First-principles data

r²SCAN-D4/SMD//B3LYP-D4 predicts that hydrolysis of the Ge–O bond in the SiGe cluster model GeH2(SiH3)-OH by H2O in aqueous solution (+3 explicit H2O, pure H2O, associative) (remark: this method missed its lab check) has a complexation free energy at 25 °C (reactant complex minus separated reactants) of 11.6 kJ mol⁻¹, a Gibbs free energy change for forming the intermediate adduct from the separated reactants at 25 °C of 90.7 kJ mol⁻¹ and a relative free energy of the product complex (PC) at 25 °C, with the sum of the isolated reactants set to zero of 10.2 kJ mol⁻¹.

r²SCAN-D4/SMD//B3LYP-D4 predicts that Si-O cleavage by aqueous HO2⁻ (O-O bond preserved) in a Si(OSiH3)2(OH)-OH cluster representing SiO2 (extra explicit waters: 3, etchant: 1 M, mechanism: associative) (remark: this method missed its lab check) has a complexation free energy at 25 °C (reactant complex minus separated reactants) of -23.9 kJ mol⁻¹, an activation free energy from the separated reactants to the first transition state (Si–O bond formation) at 25 °C of 23.7 kJ mol⁻¹, a relative free energy ΔG of the adduct IM1 at 25 °C (separated reactants taken as zero) of 4.1 kJ mol⁻¹, a Gibbs energy ΔG of the 2nd intermediate (addition complex) relative to the infinitely separated reactants at 25 °C of 37.5 kJ mol⁻¹, a free energy of the third transition state (Si-O bond breaking) with respect to the isolated reactants at 25 °C of 44.1 kJ mol⁻¹ and a relative free energy of the product complex (PC) at 25 °C, with the sum of the isolated reactants set to zero of -8.2 kJ mol⁻¹.

ωB97M-V/SMD//B3LYP-D4 gives the aqueous cleavage of the Si-N bond of Si(CH3)(NH2)2-NHSiH3 (a cluster model of SiCN) by H2PO4⁻ (3 further explicit waters, etchant at 1 mol/L, associative path) (remark: this method missed its lab check) a complexation free energy at 25 °C (reactant complex minus separated reactants) of 13.1 kJ mol⁻¹, an activation free energy from the separated reactants to the first transition state (Si–O bond formation) at 25 °C of 27.0 kJ mol⁻¹, a relative free energy ΔG of the adduct IM1 at 25 °C (separated reactants taken as zero) of -15.5 kJ mol⁻¹, a Gibbs free energy change from the isolated reactants to the second transition state (hydrogen transfer) at 25 °C of 7.6 kJ mol⁻¹, a Gibbs energy ΔG of the 2nd intermediate (addition complex) relative to the infinitely separated reactants at 25 °C of -10.4 kJ mol⁻¹ and a free energy of the third transition state (Si-N bond breaking) with respect to the isolated reactants at 25 °C of 8.2 kJ mol⁻¹.

ωB97M-V/C-PCM//B3LYP-D4 gives hydrolytic cleavage of the silicon–germanium bond of the SiGe model compound SiH(GeH3)(OH)-GeH3 facilitated by aqueous NH3 (extra explicit waters: 3, etchant: 1 M, mechanism: associative) (remark: this method missed its lab check) a complexation free energy at 25 °C (reactant complex minus separated reactants) of 18.4 kJ mol⁻¹, a first transition-state free energy with respect to infinitely separated reactants (silicon–oxygen bond formation and hydrogen transfer, 25 °C) of 47.9 kJ mol⁻¹, a relative free energy ΔG of the adduct IM1 at 25 °C (separated reactants taken as zero) of 39.2 kJ mol⁻¹, a ΔG(separated reactants → Int2) at 25 °C, with the bond cleaved and a new substituent on the central atom of 11.6 kJ mol⁻¹, a TS3 free energy referenced to the free reactants (H transfer, 25 °C) of 25.4 kJ mol⁻¹ and a relative free energy of the product complex (PC) at 25 °C, with the sum of the isolated reactants set to zero of -56.4 kJ mol⁻¹.

LC-ωPBE-D3(BJ)/SMD//B3LYP-D4 gives the aqueous cleavage of the Al-N bond of AlCl2(H2O)-NHAl(OH)2(H2O) (a cluster model of AlN) by water (3 further explicit waters, in pure water, hydrolysis) (remark: this method missed its lab check; includes the metal's uptake of water; the metal may hold too few waters; forms with a further bridge, which can be much lower, were left out) a complexation free energy at 25 °C (reactant complex minus separated reactants) of -19.8 kJ mol⁻¹, a ΔG_TS (relative to separated reactants, Al-N breaking, H transfer, T = 25 °C) of 46.3 kJ mol⁻¹ and a relative free energy of the product complex (PC) at 25 °C, with the sum of the isolated reactants set to zero of -63.6 kJ mol⁻¹.

LC-ωPBE-D3(BJ)/SMD//B3LYP-D4 predicts that Hf-O bond breaking by HF(aq) in HfO2 modeled as a Hf(OH)3-OHf(OH)3 cluster (microsolvated by 4 extra waters, 1 mol/L etchant, metal binds the entering ligand first) (remark: this method missed its lab check; includes the metal's uptake of water; the metal may hold too few waters; forms with a further bridge, which can be much lower, were left out) has a complexation free energy at 25 °C (reactant complex minus separated reactants) of -119.0 kJ mol⁻¹, an activation free energy from the separated reactants to the first transition state (Hf–F bond formation) at 25 °C of -78.0 kJ mol⁻¹, a G(first intermediate) − G(separated reactants) at 25 °C (intermediate with the bond intact and a new non-water group on the metal) of -158.3 kJ mol⁻¹, a Gibbs energy ΔG at 25 °C of transition state 2 (2 hydrogen transfers) referenced to infinitely separated reactants of -107.1 kJ mol⁻¹, a relative Gibbs energy ΔG of INT2 (bond uncleaved, incoming non-water group bound to the metal, 25 °C, separated reactants as zero) of -105.4 kJ mol⁻¹ and a free energy of the third transition state (Hf-O bond breaking) with respect to the isolated reactants at 25 °C of -103.7 kJ mol⁻¹.

PBE0-D3(BJ)/SMD//B3LYP-D4 predicts that the aqueous cleavage of the Si-Cl bond of Si(SiH3)3-Cl (a cluster model of silicon after a halogen's etch) by HF2⁻ (no further explicit waters, etchant at 1 mol/L, associative path) (remark: this method missed its lab check; with so few waters the separated reactants lie too high, so the etchant seems too reactive) has a complexation free energy at 25 °C (reactant complex minus separated reactants) of 30.8 kJ mol⁻¹, a Gibbs free energy change for forming the intermediate adduct from the separated reactants at 25 °C of -7.6 kJ mol⁻¹ and a relative free energy of the product complex (PC) at 25 °C, with the sum of the isolated reactants set to zero of -22.2 kJ mol⁻¹.

r²SCAN-D4/SMD//B3LYP-D4 predicts that In-O bond breaking by HCl(aq) in In2O3 modeled as an In(OH)2(H2O)-OIn(OH)2(H2O) cluster (reactants plus 3 explicit H2O, preformed etchant complex conc. 1 M, incoming group attaches to the metal first) (remark: this method missed its lab check; includes the metal's uptake of water; the metal may hold too few waters; forms with a further bridge, which can be much lower, were left out) has a complexation free energy at 25 °C (reactant complex minus separated reactants) of -109.3 kJ mol⁻¹, an activation free energy from the separated reactants to the first transition state (In–Cl bond formation) at 25 °C of -89.3 kJ mol⁻¹, a relative free energy of the pre-cleavage intermediate carrying a new non-aqua ligand on the metal (25 °C, sum of isolated reactants set to zero) of -125.0 kJ mol⁻¹, a ΔG(isolated reactants → transition state 2) for cleavage of the In–O bond at 25 °C of -95.6 kJ mol⁻¹ and a relative free energy of the product complex (PC) at 25 °C, with the sum of the isolated reactants set to zero of -98.5 kJ mol⁻¹.